First-principles data

DFT-LDA run on NiPt, slab cut parallel to the (001) plane, thickness t ≈ 8 Å finished: density of states N(E) averaged over approximately EF ± 0.2 eV = 1.847 states/eV per atom, spin polarization P close to the Fermi level = -32.33 %, maximum local spin moment = 0.715 μB
rev-vdW-DF2 run on YGeS(100) (I4/mmm), 5.6 Å thin film (remark: doubtful) finished: density of states N(E) averaged over approximately EF ± 0.2 eV = 0.426 states/eV per atom
DFT-LDA run on Au4Cu (I4/mmm), (101) surface, 8.5 Å film finished: density of states N(E) averaged over approximately EF ± 0.2 eV = 0.302 states/eV per atom
BEEF-vdW run on PtNi3(10-10) (R-3m), 4.5 Å thin film finished: density of states N(E) averaged over approximately EF ± 0.2 eV = 1.805 states/eV per atom, spin polarization P close to the Fermi level = -75.55 %, maximum local spin moment = 0.854 μB